First-principles data

According to DFT-r2SCAN, ThSiO4 (P21/c) has a bulk modulus of 164 GPa. According to DFT-r2SCAN, LiMgSiS (R-3m) has a bulk modulus of 55 GPa.